{"compound": "Rb2AgInCl6 double perovskite", "space_group": "Fm-3m", "method": "derived from HSE06 under pressure (with r2SCAN+rVV10's cells and pressures)", "absolute value of the hydrostatic deformation potential of the HSE06 band gap [eV]": 1.24}
{"compound": "trigonal Rb₂AgIrBr₆", "space_group": "No. 164", "method": "derived from HSE06 under pressure (with r2SCAN+rVV10's cells and pressures)", "absolute value of the hydrostatic deformation potential of the HSE06 band gap [eV]": 2.49}